Computed values

| Crystal | Space group | Functional | Elastic constant (C46) [GPa] |
|---|---|---|---|
| AuInSb2 | P2/m | r2SCAN+rVV10 | -22.0 |